Computed values

Calculations on a pair of substitutional Mn and Ti atoms on the Cu sublattice of Cu (#225) (supercell of 108 sites, pair distance 4.40 Å, ideal sites 4.37 Å apart, 2 shared host neighbours) with DFT-r2SCAN yield a shortest Ti-Cu distance of 2.57 Å and a displacement of Ti off the lattice site of 0.01 Å.

With ωB97M-V/SMD//B3LYP-D4, we obtain for the aqueous cleavage of the Si-N bond of Si(OSiH3)(NH2)2-NHSiH3 (a cluster model of silicon oxynitride) by water (helped by H3PO4) (3 further explicit waters, etchant at 1 mol/L, associative path) (remark: this method missed its lab check; probably overstates the barrier, as another protonated group would leave first; another of the molecules may react from a side branch more easily; ωB97M-V's Si-N barriers are far below those from measured etch rates) a Gibbs energy barrier at 25 °C (largest rise from the reactants or any minimum reached first) of 62.3 kJ/mol and a log10 of the Eyring rate per bond in s⁻¹ (25 °C, 1 mol/L of etchant) of 1.9.

Calculations on the reaction SiH3CH3* → CH3* + SiH3* on Si-terminated CoSi2(111) precovered with 5.4 CH3 per nm² (1.12 nm² cell) with harmonic transition-state theory on r2SCAN+rVV10//rev-vdW-DF2 (remark: the same calculation in rev-vdW-DF2 missed its lab check on clean surfaces' barriers; the surface itself rearranges) yield a log10 of the forward rate constant in s⁻¹ (200 °C) of -9.0, a log10 of the forward rate constant in s⁻¹ (300 °C) of -5.5, a log10 of the forward rate constant in s⁻¹ (400 °C) of -3.1 and a log10 of the reaction probability per collision from the gas (300 °C, if the layer doesn't block it) of -18.0.

Calculations on an O atom (in C2H7O3Sn; bonded to C and Sn, and to In of the surface) of the adsorbed product of the step O-Sn(OMe)3* + H2O → O-Sn(OH)(OMe)2* + MeOH (earlier: Sn(OMe)4 monomer binds at O-H and loses OMe as MeOH) on InGaZnO4 (amorphous, 6.9 surface OH per nm²) (θ = 0.86 nm⁻²) with r2SCAN+rVV10 (remark: one small patch, and a learned potential made the glass; the surface is metastable, as it has a lower form; the product may have lower forms) yield a bond length O-C of 1.43 Å, a bond length O-Sn of 2.07 Å, a bond length O-In (to the surface) of 2.24 Å and a height above the adsorbate-free surface's top heavy atom of 0.3 Å.

With r2SCAN+rVV10 on rev-vdW-DF2 geometries, we obtain for an ordered monolayer of the phosphonic acid C11H26NO3P (R-PO(OH)2 → RPO3H* + ½ H2, R = 11-aminoundecyl) on (111) face of bare gold (3.92 × 10¹⁴ molecules/cm², 2 per cell) (remark: this kind of calculation missed its lab check; such changes were mostly too negative; without the herringbone reconstruction) a change in work function on coating of -1.66 eV.

With LAK ΔSCF on r2SCAN geometries, we obtain for an O atom (neighbours Zn at 1.92 Å (which has 4 O), Zn at 1.93 Å (4 O), Zn at 1.97 Å (4 O), Zn at 1.97 Å (3 O); 2.5 Å from the defect) at an O vacancy with one H 2.4 Å away (charge -1; as H on metal; the missing O was bonded to 1 In and 3 Zn; the metals nearest to the vacant site are In at 1.7 Å, Zn at 1.8 Å, Zn at 2.0 Å, Zn at 2.3 Å and In at 3.3 Å) in amorphous In-Zn-O with In:Zn = 1:3 (remark: not checked against measurements; a learned potential made the glass; it may ionize in a larger cell; metals trap two of the electrons, and in HSE06 such forms are almost never as stable as charge +1; without the cell's charged background, about 0.2 eV higher per unit of positive charge) a core-level O 1s binding-energy shift (relative to its element's mean in the defect-free film) of -0.47 eV.

With DFT-HSE06, we obtain for oxygen vacancy near the HfO2/GaN(0001) interface (GaN(0001)/a-HfO2, Ga face, interface 1, 0.8 Å into a-HfO2, site coordinated by 1 Ga + 2 Hf) (remark: one site in one model; includes a wider rearrangement of the stack; not converged with the cell's size; a lower structure may be missing; this method missed its lab check; includes rebonding) a mass-weighted displacement ΔQ between the charge states (+2/0) of 18.0 amu^½ Å.

Calculations on the reaction Ir(CH2CHCHCH2)Cp(g) → Ir(s) + 9/2 C2H2(g) + H2(g) with ωB97M-V with measured sublimation enthalpies (remark: this method missed its lab check) yield a reaction enthalpy at 298 K of 8.25 eV.

With optB86b-vdW on r2SCAN geometries, we obtain for osmium diffusion via vacancies in Mo3Al (#223) (substituting for Mo, as a complex with a vacant Mo site) (remark: not checked against measurements) a solute-vacancy binding energy (positive if they attract) of 0.33 eV.

Calculations on an ordered monolayer of the carboxylic acid C8H8O2 (R-COOH → RCOO* + H*, R = benzyl, H* on a surface anion) on bare rutile TiO2(110) (3.49 molecules per nm², 2 per cell) with BEEF-vdW on rev-vdW-DF2 geometries (remark: not checked against measurements; sensitive to the slab's thickness) yield a reaction energy per molecule (from the uncoated surface and the gas, negative if favourable) of -1.45 eV.

With HSE06 on r2SCAN geometries, we obtain for an O atom (bonded to 2 Ga and 1 Zn; 3.48 Å from the defect) at interstitial H (charge +1; as a hydroxyl; nearest metals Zn at 2.3 Å, Zn at 2.4 Å, Zn at 2.4 Å, Ga at 2.6 Å and Zn at 3.1 Å) in amorphous Ga-Zn-O with Ga:Zn = 1:5 (remark: such values missed their lab check; a learned potential made the glass; includes a lasting rearrangement of the glass) a quadrupole coupling C_Q of ¹⁷O of 4.98 MHz.

Calculations on the gas-phase protolysis Sc(MeCp)3 + N2H4 → Sc(NH2NH)(MeCp)2 + MeCpH (MeCpH: 1-methylcyclopentadiene) with ωB97X-D3(BJ) yield a Sc-N distance (new bond in the first product) of 2.07 Å, a Sc-N Mayer bond order (new bond in the first product) of 1.35, a Hirshfeld charge on the Sc in the first product of 0.40 e, a H-C distance (new bond in the second product) of 1.11 Å and a H-C Mayer bond order (new bond in the second product) of 0.92.

Calculations on CHCHCCH adsorbed on Pt(111) with rev-vdW-DF2 yield a shortest bond from adsorbate C to surface Pt of 1.97 Å, a C-H bond length within the adsorbate of 1.10 Å and a longest C-C bond length within the adsorbate of 1.45 Å.

Calculations on perovskite SrZrO3 with 1 Bi and 1 Na both substituting for Sr per 8 formula units (lowest-energy configuration found, zero stress, space group P1, pseudocubic axes a ≤ b ≤ c, single-domain response at 0 K and constant strain) with DFT-PBEsol (remark: the same calculation in r2SCAN+rVV10 missed its lab check; functionals give different space groups; the cell is polar, so this may be a frozen ferroelectric's response) yield a mean static permittivity of 51.4, a static permittivity along a of 48.1, a static permittivity along b of 49.0 and a static permittivity along c of 57.0.

With HISS, we obtain for an oxygen self-interstitial in MgO (total magnetic moment 1 μB for q = +1 and 0 μB for q = 0) (remark: such values missed their lab check) a vertical emission energy if radiative (electron capture at charge +1) of 5.07 eV and a vertical photoionization energy (hole release from charge +1) of 2.74 eV.

Calculations on Zn at the Σ = 9 (221)[1-10] symmetric tilt grain boundary in fcc Rh (on Rh sites, solute coverage 2.31 atoms/nm²) with DFT-r2SCAN yield a shortest Zn-Rh distance of 2.65 Å, a Bader charge of the Zn solute of 0.50 e and an expansion normal to the boundary, relative to the clean one of 0.00 Å.

With r2SCAN+rVV10 + harmonic transition-state theory on rescaled r2SCAN geometries and vibrations, we obtain for migration of the helium interstitial in IrAl (#221) (in a 1 bar helium atmosphere, treated as a dilute solid solution with no compound phases) (remark: not checked against measurements; the real crystal is probably full of vacancies, unlike this ideal one) a log10 of the permeability in atoms/(m s) (100 °C) of -76.4, a log10 of the permeability in atoms/(m s) (400 °C) of -34.8 and a log10 of the permeability in atoms/(m s) (800 °C) of -15.5.

With LAK on r2SCAN geometries, we obtain for an O atom (bonded to 2 Ga; to 3 Ga without the defect; 1.68 Å from the defect) at an O vacancy (charge +2; the missing O was bonded to 3 Ga; nearest metals Ga at 1.6 Å, Ga at 2.0 Å, Ga at 2.1 Å, Ga at 3.6 Å and Ga at 3.6 Å) in Ga2O3 in the amorphous phase (remark: such values missed their lab check; a learned potential made the glass; includes a lasting rearrangement of the glass; the sign means little, as η is near 1) a quadrupole coupling C_Q of ¹⁷O of 4.87 MHz.

Calculations on the dissociation of adsorbed Al(CH3)3 into adsorbed Al(CH3)2 and CH3 on mixed Al/Co-terminated CoAl(110) precovered with 14.3 aluminum atoms per nm² (slab area 0.91 × 10⁻¹⁴ cm² per cell) with optB88-vdW//rev-vdW-DF2 (remark: this method puts whole depositions too far uphill; an adsorbed state may be short-lived; it may split as it lands) yield a reaction energy (each species adsorbed separately) of -0.33 eV.

Calculations on the gas-phase protolysis Pt(CH3)(cod)(OH) + H2O → Pt(cod)(OH)2 + CH4 (cod: 1,5-cyclooctadiene) with PW6B95-D3(BJ)//ωB97X-D3(BJ) (remark: the same calculation in ωB97M-V missed its lab check on transition metals' reaction enthalpies) yield a reaction enthalpy at 298 K of -13.3 kJ/mol.

With LDA on r2SCAN+rVV10 geometries, we obtain for the short-circuited VN(111)/Pca2_1-ZrO2(001)/VN(111) heterostructure with each electrode terminated by its N plane (monodomain film of 8 cation layers, rocksalt VN electrodes strained to the film lattice, sharp interfaces, P relative to cubic fluorite) (remark: the same calculation in r2SCAN+rVV10 missed its lab check; the electrode is strained by up to 5.0%; an electrode reconstructed; includes any change in the interface's bonding) a change in the electron barrier on polarization switching (pointing away from the electrode minus toward it) of -0.82 eV.

With r2SCAN+rVV10, we obtain for an O atom (bonded to C and Hf, and to Ru of the surface; one of 3 alike) of intact adsorbed Hf(OtBu)4 on clean (0001) surface of ruthenium (θ = 0.63 nm⁻²) a bond length O-C of 1.44 Å, a bond length O-Hf of 2.17 Å, a bond length O-Ru (to the surface) of 2.19 Å and a height above the adsorbate-free surface's top heavy atom of 2.3 Å.

Calculations on Si on Ga's site next to a vacancy of Ga in wurtzite GaN (P63mc) (charge -2, C1 symmetry, local vibrational mode: the 6th highest of 6 found about its light atoms, in a phonon gap) with DFT-r2SCAN (remark: the defect has a further local mode, which wasn't calculated) yield a share of the mode's kinetic energy (on the defect's Si) of 0.44, a share of the mode's kinetic energy (on an N 1.80 Å from the defect's Si, the higher in share of 2 such) of 0.13, a share of the mode's kinetic energy (on an N 1.79 Å from the defect's Si) of 0.09, a share of the mode's kinetic energy (on an N 1.80 Å from the defect's Si, the lower in share of 2 such) of 0.05, a share of the mode's kinetic energy (on a nearby Ga) of 0.03 and an angle of the motion from the c axis (for the defect's Si) of 23 degrees.

Calculations on a Zn atom (bonded to 6 O; to 5 O without the defect; 2.80 Å from the defect) at interstitial H (charge -1; as a hydroxyl; nearest metals Zn at 2.4 Å, Zn at 2.5 Å, Ga at 2.6 Å, Ga at 2.7 Å and Zn at 2.7 Å) in amorphous Ga-Zn-O with Ga:Zn = 1:1 with DFT-r2SCAN (remark: not checked against measurements; a learned potential made the glass; metals trap two of the electrons; includes a lasting rearrangement of the glass; without the cell's charged background, about 0.2 eV higher per unit of positive charge; with the core hole its sign may differ) yield an initial-state Zn 1s binding-energy shift (relative to its element's mean in the defect-free film) of -0.54 eV and an initial-state Zn 1s binding-energy shift (relative to the same atom without the defect) of -0.25 eV.